Computed values

Hf$_4$C$_2$N(001) surface [C2/m, no. 12] was studied in r²SCAN, where its surface energy σ equals 2.09 J/m2.
the Tb₆CoBi₂ (0001) surface [P-62m, #189] was studied in r²SCAN, where its surface energy σ equals 1.01 J/m2.
Within r²SCAN, InAg$_5$Ba(211) surface [I-4m2, no. 119] is found to have a surface energy σ of 0.73 J/m2.
Zr$_8$O$_3$N$_2$(101) surface [C2/m, no. 12] was studied in r²SCAN, where its surface energy σ equals 1.68 J/m2.
CuTi$_4$O$_2$(10-11) surface [P-3m1, no. 164] was studied in r²SCAN, where its surface energy σ equals 1.61 J/m2.
Within r²SCAN, chalcopyrite SnBeAs$_2$(114) surface (remark: may be polar) is found to have a surface energy σ of 0.92 J/m2.
Within r²SCAN, MoNbC(101) surface [Fdd2, no. 43] is found to have a surface energy σ of 2.64 J/m2.
Within r2SCAN+rVV10, Y$_2$AsO(001) surface [Pmmn, no. 59] is found to have a surface energy σ of 1.05 J/m2.
Within r²SCAN, dinickel silicide(213) surface [I4/mmm, no. 139] (spin-unpolarized) is found to have a surface energy σ of 1.73 J/m2.
Within r2SCAN+rVV10, Al$_8$In$_3$CrSb$_{12}$(-411) surface [P1, no. 1] is found to have a surface energy σ of 0.69 J/m2.
In$_2$SiS$_3$(01-1) surface [P-1, no. 2] was studied in r2SCAN+rVV10, where its surface energy σ equals 0.20 J/m2.
Zr$_{15}$GeO$_{32}$(101) surface [P1, no. 1] was studied in r²SCAN, where its surface energy σ equals 1.35 J/m2.